{"formula": "hafnium nitride", "sg": "Fm3̄m", "case": "randomly distributed substitutional Ta on Hf sites, 24% of Hf sites, equivalent to 12.0 per 100 total lattice sites", "xc": "DFT (PBEsol)", "typical Ta–Ta nearest-neighbor distance [angstrom]": 3.02, "typical nearest-neighbor distance from Ta to Hf [angstrom]": 3.08, "typical nearest-neighbor distance from Ta to N [angstrom]": 2.20, "typical Hf–Hf nearest-neighbor distance [angstrom]": 3.13, "typical nearest-neighbor distance from Hf to N [angstrom]": 2.21, "typical N–N nearest-neighbor distance [angstrom]": 3.11}